Calculated properties

compound & case & functional & remark & segregation energy from the film's middle (negative if favorable) [eV per Mg] \\
\hline
unsupported (0001) slab of corundum-type α-Al2O3 (space group R-3c) containing 7 cation layers & hkl for a, b, c = 4.8, 4.8, 13.0 Å, (2×2) lateral supercell, no adsorbates, 2 Mg_Al and 1 V_O in each 78 Å² surface cell, dopants in cation layer 1 & r2SCAN+rVV10 & this method missed its lab check & -0.543 \\
free-standing (001) slab of monoclinic (P21/c) ZrO2 with 6 cation layers & 1 Mg_Zr and 1 V_O in a bare 2×1 cell of 54 Å², dopants in the first subsurface cation layer & r2SCAN+rVV10 & this method missed its lab check; the doped film is only metastable with the dopants in the middle & -0.516 \\